First-principles data

migration of the H atom deeper into Al3Ta at its Al-terminated (110) surface, from the most stable adsorbed state of H to its most stable absorbed state at depth ≤ 2.15 Å, at 1.4 atoms/nm² by RPBE on rescaled rev-vdW-DF2 geometries (remark: not checked against measurements) => overall energy barrier without zero-point correction 0.73 eV
amorphous In-Ga-Zn-O (In:Ga:Zn = 2:1:2), In atom (bonded to 5 O; 3.33 Å from the defect) at an O vacancy holding one H (charge -1; as H on metal; the missing O was bonded to 2 Ga and 1 Zn; nearest metals Zn at 1.7 Å, Ga at 1.8 Å, Ga at 2.6 Å, Zn at 2.9 Å and In at 3.2 Å) by r²SCAN (remark: such values missed their lab check, which had only other elements; a learned potential made the glass; it may ionize in a larger cell; metals trap two of the electrons, and in HSE06 such forms are almost never as stable as charge +1; includes a lasting rearrangement of the glass) => C_Q(¹¹⁵In) -198 MHz, electric field gradient asymmetry parameter 0.89
monoclinic ZrO2, space group P21/c, with Ce substituted on 6.25% of the cation sublattice, Zr30Ce2O64 SQS supercell, one configuration, matched to the polar phase's (001) plane at +1% biaxial strain, own lowest-energy orientation by HSE06 on r2SCAN+rVV10 geometries (remark: not checked against measurements) => offset of the highest occupied level from that of the polar Pca2_1 film, aligned at the anions -0.08 eV, CBM relative to the polar Pca21 film's CBM, anion-aligned 0.11 eV
otherwise clean silicon (001)-(2×1) surface, reaction SbH* → Sb* + H* (decomposition of an adsorbed fragment; the group's H moves to a surface Si atom that is two bonds from its site) bridging the two atoms of one dimer (Si and Si), 2.36 nm² slab cell by transition-state theory on RPBE//r2SCAN+rVV10 (remark: r2SCAN+rVV10 missed its lab check on barriers) => log₁₀ of the first-order rate constant for barrier crossing at 400 °C, in s⁻¹ 10.2, log₁₀ of the first-order rate constant for barrier crossing at 600 °C, in s⁻¹ 10.8, log₁₀ of the first-order rate constant for barrier crossing at 800 °C, in s⁻¹ 11.2, log₁₀ of the first-order rate constant for barrier crossing at 1000 °C, in s⁻¹ 11.4
the gas-phase reaction Zr(N(CH3)2)4 + cyclo[NHSiH2NHSiH2] → Zr(NHSiH2NHSiH2N(CH3)2)(N(CH3)2)3, second reactant: a molecular model of a silazane ring of two Si; surface modeled: silicon nitride by transition-state theory with Eckart tunneling on PBE0-D3(BJ)//ωB97X-D3(BJ) (remark: not checked against measurements; a structure keeps a stray imaginary mode; overstated, as the saddle lies below the reactants) => decadic logarithm of the reaction rate constant in cm³ per molecule per second at 100 °C in the high-pressure limit -9.6, decadic logarithm of the reaction rate constant in cm³ per molecule per second at 200 °C in the high-pressure limit -9.8, decadic logarithm of the reaction rate constant in cm³ per molecule per second at 300 °C in the high-pressure limit -10.8, decadic logarithm of the reaction rate constant in cm³ per molecule per second at 400 °C in the high-pressure limit -11.6
B2 AlNi [Pm-3m], In substitutional on Ni by RPBE (remark: not checked against measurements) => V_rel 14.7 Å³, slope of the defect formation energy versus biaxial strain in the (001) plane (tensile positive) -94 meV/%, slope of defect formation energy vs. axial tensile strain, uniaxial stress in the [100] direction -28 meV/%
solid Ag2(C10H19N2)2 (C10H19N2 has SMILES CC(C)(C)N=C1CCC(C)(C)[N-]1), molecular crystal, space group P21/c, 2 formula units per primitive cell by rev-vdW-DF2 => D_calc 1.656 g/cm3, unique-axis lattice constant 9.546 Å
electron-induced heterolytic cleavage RuI2(CO)2 → RuI(CO)2⁺ + I⁻ in the gas phase by B2GP-PLYP-D3(BJ)//ωB97X-D3(BJ) (remark: not checked against measurements) => minimum energy thermochemically required for the reaction at 0 K 7.67 eV
cyclo[C(CH2)CHCHCHCH]* on Si-terminated HfSi(210) (b < c < a setting) by detailed balance with unit sticking on optB88-vdW//rev-vdW-DF2 (remark: the same calculation in rev-vdW-DF2 missed its lab check on binding energies) => log10 k_des (s⁻¹) at 200 °C -6.8, log10 k_des (s⁻¹) at 300 °C -2.4, log10 k_des (s⁻¹) at 400 °C 0.7
a-Si3N4 surface bearing 4.3 NH2 groups and 4.3 NH groups per nm², Mo(CO)6 adsorbed on a full inhibitor layer of benzenethiol (bound by PhSH + NH2* → C6H5S* + NH3; 3.4 per nm²), lateral cell area: 1.16 nm² by HSE06-D3(BJ)//r2SCAN+rVV10 (remark: not checked against measurements; one patch of a glass that a learned potential made; the slab has a lower form) => adsorption energy for molecular (undissociated) adsorption, negative if favorable -0.50 eV
the gas-phase dissociation EtSH⁻ (in loosely held pieces) → CH2SH⁻ + CH3, parent molecule: ethanethiol by ωB97M-V//ωB97X-D3(BJ) (remark: not checked against measurements; the ion is at best metastable) => dissociation energy at 0 K 2.32 eV
oxidative addition reaction Ir(Me-amd)(CO)2(g) + SiH4(g) → IrH(Me-amd)(SiH3)(CO)2(g), Me-amd: N,N'-dimethylacetamidinate by ωB97X-D3(BJ) => 298 K reaction entropy at 1 bar -147.9 J/(mol K), ΔZPE_rxn 8.2 kJ/mol
borosilicate glass with four B to 15 Si (modelled as Si30B8O72), reaction B-O + HF → B-F + H-O of one molecule with one B-O bond, at one 1.36 Å bond picked as typical, with the attacked B bonded to 3 O, and the leaving O to 1 B and 1 Si at an angle of 125° to the bond by PBE0-D3(BJ) on r2SCAN+rVV10 geometries (remark: the same calculation in r2SCAN+rVV10 missed its lab check on reaction energies; the glass is a bond-switching model; the attacked bond doesn't fully break) => reaction energy relative to the gas-phase molecule and the pristine glass (negative = exothermic) -0.38 eV
reaction 7/2 [Al(N(CH3)2)3]2(g) + 3 [CuCl]3(g) → Cu9Al4(s) + 3 AlCl3(g) + 21 CH3NCH2(g) + 21/2 H2(g) by r2SCAN+rVV10//rev-vdW-DF2 (remark: this method missed its lab check, putting depositions too far uphill) => electronic contribution to the reaction energy 25.22 eV, ΔG at 200 °C with each gas at 1 bar 0.63 eV, ΔG at 300 °C with each gas at 1 bar -3.67 eV, ΔG at 400 °C with each gas at 1 bar -7.99 eV
pristine W(110), reaction Hf(OtBu)4 → Hf(OtBu)3* + OtBu* (Hf(OtBu)4 = tetrakis(tert-butoxo)hafnium), in-plane cell area 1.48 nm², pressure of the gas 10 Pa by transition-state theory on optB88-vdW//r2SCAN+rVV10 (remark: r2SCAN+rVV10 missed its lab check on sticking probabilities; crowded by its periodic images; with estimated vibrations) => log10[k(250 °C)/s⁻¹] for the adsorbed precursor state reacting 8.7
clean TiN(100), MoCl5 adsorbed on a full inhibitor layer of hexafluoroacetylacetone (enol) (bound by Hhfac → C5HO2F6* + ½ H2; 2.8 per nm²), lateral cell area: 1.78 nm² by transition-state theory on rev-vdW-DF2//r2SCAN+rVV10 (remark: not checked against measurements; the adsorbed precursor is ionized, so this holds only at about one per cell; with estimated vibrations) => log10 of the rate coefficient for molecular desorption in s⁻¹ at 250 °C 12.4
gaseous InHMe2⁺, doublet, cation of: hydridodimethylindium by ωB97X-D3(BJ) => zero-point vibrational energy 2.060 eV
decomposition of adsorbed cyclo[C(CH2CH3)(SiH)CHCHCHCH] to adsorbed cyclo[C(CH2CH3)(Si)CHCHCHCH] and adsorbed H on Si-terminated IrSi(011) (cell axes b < a < c) by harmonic transition-state theory on RPBE//rev-vdW-DF2 => base-10 logarithm of the forward reaction rate constant in s⁻¹ at 200 °C 12.6, base-10 logarithm of the forward reaction rate constant in s⁻¹ at 300 °C 12.7, base-10 logarithm of the forward reaction rate constant in s⁻¹ at 400 °C 12.8, base-10 logarithm of the per-site reverse rate constant in s⁻¹ at 300 °C and unit coverages 12.1
adatom of S on the S face on free-standing monolayer WSSe (Janus 2H) by HSE06 (remark: not checked against measurements) => binding energy of the free neutral atom to the sheet (positive if bound) 1.53 eV
interstitial O in amorphous In2O3, at a site where it rests at charge 0 as a peroxide ion, with O bonded to In at 2.24 Å, In at 2.37 Å, In at 2.47 Å, and O bonded to In at 2.28 Å, In at 2.29 Å, In at 2.31 Å by DD-PBE0 (remark: a learned potential made the glass; not checked against measurements, and a related check on crystals missed; a single hole may be bound too weakly; one site in one model) => charge-state transition level (0/-) under the CBM 0.37 eV, charge-state transition level (-/2-) under the CBM 1.00 eV, charge-state transition level (0/-) referenced to the VBM 2.38 eV, charge-state transition level (-/2-) referenced to the VBM 1.75 eV
the first transition state in the aqueous cleavage of the Si-N bond of Si(NH2)2-NH in the ring Si(NH2)2NH(SiH2NH) (a cluster model of silicon nitride) by OH⁻, 3 further explicit waters, etchant at 1 mol/L, associative path; at this point: Si-O forms and H transfer by B3LYP-D4/C-PCM => Si–N_LG distance (LG: leaving group) 1.755 Å, magnitude of the imaginary vibrational frequency 95 cm-1, bond-forming Si–O distance 2.297 Å, forming bond–leaving group bond angle 85 °
monoclinic HfO2 [P21/c], interstitial Ir, net spin 1 μB at charge +2 and 0 μB at charge +1 by HSE06 + one-dimensional multiphonon theory (remark: the host also self-traps holes; from an extrapolated curve; depends on where the coupling is taken; such values missed their lab check badly, and real capture can be far faster) => direct non-radiative multiphonon capture cross-section for holes at 300 K, defect initially in charge state +1 1.9e-22 cm², direct non-radiative multiphonon capture cross-section for holes at 150 K, defect initially in charge state +1 3.4e-24 cm², direct non-radiative multiphonon capture cross-section for holes at 450 K, defect initially in charge state +1 3.7e-21 cm², hole capture coefficient C_p at 300 K by direct multiphonon capture, initial charge state +1 1.3e-15 cm³/s, E_a of the hole-capture cross-section σ_p(T) around 300 K (initial charge state q = +1) 0.18 eV
gaseous In(hfac), name: (hexafluoroacetylacetonato)indium by ωB97M-V without VV10//ωB97X-D3(BJ) => permanent dipole moment 2.17 D
two-atom system of uncharged Ni and Br in free space, most stable electronic state found within the spin-unrestricted approach by scalar-relativistic r2SCAN => ⟨S^2⟩ at 0.25 Å separation 0.75, ⟨S^2⟩ at 0.3 Å separation 0.75, ⟨S^2⟩ at 0.35 Å separation 0.75, ⟨S^2⟩ at 0.4 Å separation 0.75, ⟨S^2⟩ at 0.45 Å separation 8.75, ⟨S^2⟩ at 0.5 Å separation 0.76